First-principles data

GGA-PBEsol run on C2 Si1 Sn1 (space group P3m1, no. 156), (11-20) slab, thickness t = 6.7 Å finished: calculated bandgap = 0.72 eV
rVV10 run on Nb1 Se4 W1 (space group P-6m2, no. 187) finished: near-Fermi-level density of states (DOS, window half-width ≈ 0.4 eV) = 0.413 states/eV per atom
GGA-PBE run on Al1 N2 Sc1 (space group I41/amd, no. 141), (001) slab, thickness t = 6.3 Å (remark: doubtful: it includes the strain energy of another functional's geometry) finished: surface energy γ = 1.38 J/m^2
rev-vdW-DF2 run on Cr (space group Im-3m), neutral Cr vacancy, 32-atom cell, from the pure elements (remark: doubtful: it includes the strain energy of another functional's geometry) finished: energy of formation = 2.83 eV [measured: Cr (bcc, Im-3m): vacancy formation energy 2 eV]
GGA-PBE run on CuGaS2 (copper thiogallate) (space group P3m1, no. 156), (11-20) slab, thickness t = 7.6 Å finished: average distance from each atom to its closest neighbor = 2.258 Å, z_max − z_min of the slab's atomic positions = 6.520 Å, minimum interatomic distance = 2.172 Å
PET-OMAD-S (machine-learned potential) run on S4 Se2 Sn3 Te2 Ti1 (space group C2/m, no. 12) finished: K0 = 37 GPa
PBE+D2 run on Si5GeN8 (space group R-3m) finished: calculated bandgap = 2.51 eV
GGA-PBEsol run on Ga2 In1 O6 Y1 (space group R3, no. 146) finished: V/N = 11.6 Å³/atom